1. trigonal Sn$_{2}$Si$_{4}$C$_{5}$Ge in P3m1, no. 156, +1% (0001) biaxial strain: rev-vdW-DF2 ε$_{⊥}$ (normal to the (0001) plane) -0.156 %
2. SbVAs2F2 in P-6m2, -4.5% biaxial strain in the (0001) plane: PBE+D3(BJ) ε$_{⊥}$ (normal to the (0001) plane) 1.274 %
3. Hf2Zr2CN2 in R3m, -0.75% biaxial strain in the (0001) plane: DFT (PBEsol) ε$_{⊥}$ (normal to the (0001) plane) 0.488 %
4. trigonal Bi$_{4}$Sb$_{2}$Te$_{5}$Se in P3m1, no. 156, +3% (0001) biaxial strain: PBE+D3(BJ) ε$_{⊥}$ (normal to the (0001) plane) -3.391 %